Simulation summary

At the DFT-HSE06 level, F_O in monoclinic ZrO2 (charge 0, spin 1/2, on the O site with 3 Zr at a mean 2.09 Å, about C1 symmetry, nucleus: Zr with 7 O at 2.06 to 2.29 Å, 5.73 Å from the atom with the most spin) (remark: hardly checked against measurements for such a metal; the orbital term is left out, and may be large; the isotropic part lacks core polarization) shows an axial ⁹¹Zr hyperfine coupling b (A∥ = a + 2b) of 0.44 MHz.